Computed values

compound & case & method & remark & result \\
\hline
F-terminated amorphous Al2O3 (7.2 F nm⁻²) & reaction F* + MoOCl4 → MoOFCl4* (bound by one of its O in the place of that F), A = 1.11 nm², P = 10 Pa & transition-state theory on r2SCAN+rVV10 & this method missed its lab check on sticking probabilities; includes a rearrangement of the surface; one patch of a glass that a learned potential made; the slab has a lower form; with estimated vibrations & log10 of the pre-exponential factor for the reaction from the adsorbed state in s⁻¹ at 250 °C 11.7; log10 k_fwd (k_fwd in s⁻¹, adsorbed reactant) at 250 °C 1.4 \\
Ruddlesden-Popper Sr3Ti2O7 supercell (2 f.u.) in which Pb replaces 2 of the Sr atoms & lowest arrangement found, stress-free, space group P-1, the ideal Ruddlesden-Popper cell's axes a ≤ b, single domain at 0 K and fixed strain & DFT (PBEsol) & the same calculation in r2SCAN+rVV10 missed its lab check & mean static relative permittivity 106; zero-frequency relative permittivity along a 192; zero-frequency dielectric constant for E ∥ b 59.2; c-axis static κ 66.2 \\